DFT results

Mn5Co3 (Cmmm)
functional: r2SCAN + SOC
magnetocrystalline anisotropy energy per unit volume: 0.11 MJ/m³
MAE: 0.0081 meV per magnetic atom
magnetocrystalline anisotropy field μ₀H_A: 0.16 T
magnetic hardness parameter κ: 0.22
theoretical (BH)_max: 192 kJ/m³

Ir4Ni (I4/m)
functional: r2SCAN + SOC
magnetocrystalline anisotropy energy per unit volume: -3.40 MJ/m³
MAE: -1.4 meV per magnetic atom

CaNi3 (R-3m)
functional: r2SCAN + SOC
magnetocrystalline anisotropy energy per unit volume: 0.24 MJ/m³
MAE: 0.028 meV per magnetic atom
magnetocrystalline anisotropy field μ₀H_A: 2.9 T
magnetic hardness parameter κ: 2.61
theoretical (BH)_max: 9 kJ/m³

AlCo2Ga (P4/mmm)
functional: r2SCAN + SOC
magnetocrystalline anisotropy energy per unit volume: -0.049 MJ/m³
MAE: -0.0070 meV per magnetic atom

Co5Ga4Ti (P4/mmm)
functional: r2SCAN + SOC
magnetocrystalline anisotropy energy per unit volume: 0.0098 MJ/m³
MAE: 0.0015 meV per magnetic atom

L21 Co2GeZn
functional: r2SCAN + SOC
magnetocrystalline anisotropy energy per unit volume: -0.17 MJ/m³
MAE: -0.024 meV per magnetic atom

CoPd6V2 (Fmmm)
functional: r2SCAN + SOC
magnetocrystalline anisotropy energy per unit volume: 0.11 MJ/m³
MAE: 0.030 meV per magnetic atom

cubic iron germanide
functional: r2SCAN + SOC
magnetocrystalline anisotropy energy per unit volume: 0.062 MJ/m³
MAE: 0.010 meV per magnetic atom

YFeRhGe2 (I-4m2)
functional: r2SCAN + SOC
magnetocrystalline anisotropy energy per unit volume: 0.086 MJ/m³
MAE: 0.046 meV per magnetic atom

FeNiSi (P-62m)
functional: r2SCAN + SOC
magnetocrystalline anisotropy energy per unit volume: -0.095 MJ/m³
MAE: -0.020 meV per magnetic atom

CrZn5 (Cmmm)
functional: r2SCAN + SOC
magnetocrystalline anisotropy energy per unit volume: 0.011 MJ/m³
MAE: 0.0057 meV per magnetic atom

FeMn3 (Pmm2)
functional: r2SCAN + SOC
magnetocrystalline anisotropy energy per unit volume: 0.67 MJ/m³
MAE: 0.058 meV per magnetic atom